DFT results

We ran r²SCAN on F occupying the oxygen site in amorphous 2:3:1 In-Ga-Zn oxide (q = +1, Ga–F–In bridging fluoride, 1.86 Å to Ga and 2.13 Å to In) (remark: a learned potential made the glass) and found that its highest harmonic wavenumber of the defect with the host atoms frozen is 488 cm-1 and its net charge on that F (Bader partitioning) is -0.77 e.
When O interstitial in amorphous In-Ga-Zn-O (In:Ga:Zn = 1:3:2) (charge -2, as an oxide ion, with O bonded to Zn at 1.89 Å, Zn at 1.92 Å, In at 2.14 Å) is calculated with r²SCAN (remark: a learned potential made the glass), the highest harmonic wavenumber of the defect with the host atoms frozen is 640 cm-1 and the net charge on that O (Bader partitioning) is -1.28 e.
We ran r²SCAN on interstitial O in amorphous InGaZnO4 of low density (5.24 g/cm³) (charge -2, as an oxide ion, with O bonded to Ga at 2.06 Å, Zn at 2.08 Å, In at 2.13 Å, In at 2.21 Å) (remark: a learned potential made the glass) and found that its highest harmonic wavenumber of the defect with the host atoms frozen is 527 cm-1 and its net charge on that O (Bader partitioning) is -1.30 e.
When F occupying the oxygen site in amorphous 1:2:1 In-Ga-Zn oxide (defect charge +1, fluoride anion with Ga–F bonds of 1.88 Å and 1.91 Å) is calculated with r²SCAN (remark: a learned potential made the glass), the highest harmonic wavenumber of the defect with the host atoms frozen is 501 cm-1 and the net charge on that F (Bader partitioning) is -0.78 e.
When N occupying the oxygen site in amorphous 1:4:1 In-Ga-Zn oxide (charge -1, as a nitride ion, with N bonded to Zn at 1.91 Å, Zn at 1.91 Å, Ga at 1.94 Å, In at 2.11 Å) is calculated with r²SCAN (remark: a learned potential made the glass), the highest harmonic wavenumber of the defect with the host atoms frozen is 693 cm-1 and the net charge on that N (Bader partitioning) is -1.55 e.
We ran r²SCAN on Cl on O's site in amorphous Ga2O3 (charge -1, as a chloride ion, with two electrons trapped near it, with Cl bonded to Ga at 2.33 Å, Ga at 2.40 Å) (remark: a learned potential made the glass) and found that its highest harmonic wavenumber of the defect with the host atoms frozen is 268 cm-1 and its net charge on that Cl (Bader partitioning) is -0.67 e.
When F on O's site in amorphous Ga-Zn oxide (Ga:Zn = 1:2) (charge -1, as a fluoride ion, with two electrons trapped near it, with F bonded to Zn at 2.08 Å, Zn at 2.08 Å, Zn at 2.12 Å) is calculated with r²SCAN (remark: a learned potential made the glass), the highest harmonic wavenumber of the defect with the host atoms frozen is 318 cm-1 and the net charge on that F (Bader partitioning) is -0.81 e.
When the N_O defect in a-Ga-Zn-O (Ga/Zn = 2/1) (charge -1, as a nitride ion, with N bonded to Ga at 1.88 Å, Ga at 1.91 Å, Ga at 1.92 Å, Zn at 1.98 Å) is calculated with r²SCAN (remark: a learned potential made the glass), the highest harmonic wavenumber of the defect with the host atoms frozen is 751 cm-1 and the net charge on that N (Bader partitioning) is -1.64 e.
When F on O's site in amorphous In-Zn oxide (In:Zn = 5:1) (charge -1, as a fluoride ion, with two electrons trapped near it, with F bonded to In at 2.13 Å, In at 2.15 Å, In at 2.51 Å) is calculated with r²SCAN (remark: a learned potential made the glass; in a larger cell the conduction band may take its electrons), the highest harmonic wavenumber of the defect with the host atoms frozen is 365 cm-1 and the net charge on that F (Bader partitioning) is -0.79 e.
We ran r²SCAN on the F_O defect in a-In-Ga-O (In/Ga = 3/1) (charge -1, as a fluoride ion, with two electrons trapped near it, with F bonded to Ga at 2.04 Å, In at 2.20 Å) (remark: a learned potential made the glass; in a larger cell the conduction band may take its electrons) and found that its highest harmonic wavenumber of the defect with the host atoms frozen is 348 cm-1 and its net charge on that F (Bader partitioning) is -0.83 e.
We ran r²SCAN on amorphous indium gallium oxide (In:Ga = 1:1 in atomic ratio) with interstitial oxygen (charge -2, as an oxide ion, with O bonded to Ga at 2.03 Å, In at 2.10 Å, In at 2.12 Å, In at 2.33 Å) (remark: a learned potential made the glass) and found that its highest harmonic wavenumber of the defect with the host atoms frozen is 598 cm-1 and its net charge on that O (Bader partitioning) is -1.29 e.
We ran r²SCAN on amorphous gallium zinc oxide (Ga:Zn = 1:1 in atomic ratio) with interstitial oxygen (charge -2, as an oxide ion, with O bonded to Zn at 1.89 Å, Ga at 1.92 Å, Zn at 1.98 Å, Zn at 2.17 Å) (remark: a learned potential made the glass) and found that its highest harmonic wavenumber of the defect with the host atoms frozen is 692 cm-1 and its net charge on that O (Bader partitioning) is -1.29 e.
When the N_O defect in a-In-Zn-O (In/Zn = 1/1) (charge -1, as a nitride ion, with N bonded to Zn at 1.91 Å, Zn at 1.91 Å, Zn at 2.01 Å, In at 2.05 Å) is calculated with r²SCAN (remark: a learned potential made the glass; in a larger cell the conduction band may take its electrons), the highest harmonic wavenumber of the defect with the host atoms frozen is 671 cm-1 and the net charge on that N (Bader partitioning) is -1.48 e.
When F occupying the oxygen site in amorphous 1:1:4 In-Ga-Zn oxide (charge +1, as a fluoride ion, with F bonded to Zn at 1.96 Å, Zn at 2.06 Å, Zn at 2.06 Å, In at 2.53 Å) is calculated with r²SCAN (remark: a learned potential made the glass), the highest harmonic wavenumber of the defect with the host atoms frozen is 393 cm-1 and the net charge on that F (Bader partitioning) is -0.80 e.
We ran r²SCAN on Cl occupying the oxygen site in amorphous 3:2:1 In-Ga-Zn oxide (charge +1, as a chloride ion, with Cl bonded to In at 2.51 Å, Zn at 2.58 Å, In at 2.64 Å) (remark: a learned potential made the glass) and found that its highest harmonic wavenumber of the defect with the host atoms frozen is 270 cm-1 and its net charge on that Cl (Bader partitioning) is -0.63 e.
When the Cl_O defect in a-In-Ga-O (In/Ga = 1/2) (charge +1, as a chloride ion, with Cl bonded to Ga at 2.41 Å, In at 2.45 Å, In at 2.87 Å) is calculated with r²SCAN (remark: a learned potential made the glass), the highest harmonic wavenumber of the defect with the host atoms frozen is 290 cm-1 and the net charge on that Cl (Bader partitioning) is -0.63 e.
We ran r²SCAN on F on O's site in amorphous In-Zn oxide (In:Zn = 1:3) (charge +1, as a fluoride ion, with F bonded to In at 2.19 Å, Zn at 2.33 Å, Zn at 2.37 Å, In at 2.53 Å) (remark: a learned potential made the glass) and found that its highest harmonic wavenumber of the defect with the host atoms frozen is 329 cm-1 and its net charge on that F (Bader partitioning) is -0.81 e.
We ran r²SCAN on Cl on O's site in amorphous In-Ga-Zn oxide (In:Ga:Zn = 2:1:2) (charge +1, as a chloride ion, with Cl bonded to Zn at 2.52 Å, In at 2.58 Å, Zn at 2.74 Å, In at 2.74 Å) (remark: a learned potential made the glass) and found that its highest harmonic wavenumber of the defect with the host atoms frozen is 240 cm-1 and its net charge on that Cl (Bader partitioning) is -0.65 e.
We ran r²SCAN on the F_O defect in a-In-Zn-O (In/Zn = 1/2) (charge +1, as a fluoride ion, with F bonded to Zn at 2.09 Å, In at 2.20 Å, Zn at 2.45 Å) (remark: a learned potential made the glass) and found that its highest harmonic wavenumber of the defect with the host atoms frozen is 304 cm-1 and its net charge on that F (Bader partitioning) is -0.81 e.
We ran r²SCAN on interstitial O in amorphous In2O3 (charge -2, as an oxide ion, with O bonded to In at 2.06 Å, In at 2.13 Å, In at 2.23 Å, In at 2.36 Å) (remark: a learned potential made the glass) and found that its highest harmonic wavenumber of the defect with the host atoms frozen is 604 cm-1 and its net charge on that O (Bader partitioning) is -1.26 e.
We ran r²SCAN on F occupying the oxygen site in amorphous 1:3:6 In-Ga-Zn oxide (charge state +1, fluoride ion, bond lengths F–Ga 1.86 Å, F–Zn 2.02 and 2.34 Å) (remark: a learned potential made the glass; a lower form of another sort isn't counted) and found that its highest harmonic wavenumber of the defect with the host atoms frozen is 471 cm-1 and its net charge on that F (Bader partitioning) is -0.79 e.
We ran r²SCAN on F on O's site in amorphous In-Ga-Zn oxide (In:Ga:Zn = 4:2:3) (charge -1, as a fluoride ion, with two electrons trapped near it, with F bonded to Zn at 2.10 Å, In at 2.14 Å, In at 2.27 Å) (remark: a learned potential made the glass; the ion has left its site, so it's more like an interstitial near a neutral vacancy) and found that its highest harmonic wavenumber of the defect with the host atoms frozen is 406 cm-1 and its net charge on that F (Bader partitioning) is -0.80 e.
We ran r²SCAN on F on O's site in amorphous In-Zn oxide (In:Zn = 2:1) (charge -1, as a fluoride ion, with two electrons trapped near it, with F bonded to Zn at 1.98 Å, Zn at 2.16 Å, Zn at 2.47 Å) (remark: a learned potential made the glass; the ion has left its site, so it's more like an interstitial near a neutral vacancy; in a larger cell the conduction band may take its electrons) and found that its highest harmonic wavenumber of the defect with the host atoms frozen is 381 cm-1 and its net charge on that F (Bader partitioning) is -0.82 e.
We ran r²SCAN on amorphous indium gallium oxide (In:Ga = 2:1 in atomic ratio) with interstitial oxygen (charge -2, as an oxide ion, with O bonded to Ga at 1.95 Å, In at 2.14 Å, In at 2.19 Å, In at 2.32 Å) (remark: a learned potential made the glass) and found that its highest harmonic wavenumber of the defect with the host atoms frozen is 576 cm-1 and its net charge on that O (Bader partitioning) is -1.33 e.